First-principles data

compound	functional	remark	electronic dielectric constant	static dielectric constant
glassy (In2O3)0.571(Ga2O3)0.333(SnO2)0.095	r2SCAN+rVV10	a learned potential made the glass	4.25	15.5
glassy (Ta2O5)0.471(MgO)0.529	r2SCAN+rVV10	a learned potential made the glass	3.92	17.6
glassy ZrO0.898N0.735	r2SCAN+rVV10	a learned potential made the glass	6.47	31.0
glassy (Ta2O5)0.311(Nb2O5)0.246(ZrO2)0.361(Y2O3)0.082	r2SCAN+rVV10	a learned potential made the glass	4.32	20.5
glassy (HfO2)0.742(La2O3)0.151(Al2O3)0.107	r2SCAN+rVV10	a learned potential made the glass	4.03	20.4
glassy Ge13As15Se72	r2SCAN+rVV10	a learned potential made the glass	6.90	9.44
glassy (Ga2O3)0.387(In2O3)0.294(SnO2)0.319	r2SCAN+rVV10	a learned potential made the glass	4.03	13.4
glassy (SiO2)0.711(BaO)0.258(Al2O3)0.031	r2SCAN+rVV10	a learned potential made the glass	2.44	7.19